DFT results

Formula; Symmetry; System; Theory; Remark; Electrical resistivity as a 5 nm thin film at 295 K [μΩ-cm]; Electrical resistivity as a 10 nm thin film at 295 K [μΩ-cm]; Electrical resistivity as a 20 nm thin film at 295 K [μΩ-cm]; Electrical resistivity as a 50 nm thin film at 295 K [μΩ-cm]
NbRh3; Pm-3m; averaged over orientations, single crystal with fully diffuse surfaces; r²SCAN + a Boltzmann size-effect model; "not checked against measurements; its bulk resistivity comes from a calculation that missed its lab check"; 17.7; 13.3; 10.9; 9.39